rev-vdW-DF2 predicts that the reaction IrO(cod)* → IrO* + cod* on Ir(111) (cod: 1,5-cyclooctadiene) has an Ir-C bond length in the transition state (breaking bond) of 2.49 Å, a TS imaginary mode frequency with a frozen slab (absolute value) of 122 1/cm, a net Bader charge of the adsorbate at the transition state of 0.21 e and a ΔE_ZPE‡ for the forward reaction of -0.07 eV.